Formula & Space group & Case & Functional & Remark & Energy of substitution [eV] \\
\hline
sodium hexafluorostannate (Na₂SnF₆) & P3̄1m, #162 & magnesium substituting for sodium, 1 out of 6 & DFT-LDA & doubtful: it includes the strain energy of another functional's geometry & -0.35 \\
AgHg2InTe4 & I-42m & Sb substituting for Te, 1 in 16 & r²SCAN+D3(BJ) & doubtful: it includes the strain energy of another functional's geometry & 0.99 \\
As₂Co₂CuO₈ & P1̄, #2 & germanium substituting for arsenic, 1 out of 8 & DFT (PBEsol) & - & -0.88 \\
Pd3As & P1 & Pb substituting for As, 1 in 8 & HSE06 hybrid DFT & - & 1.03 \\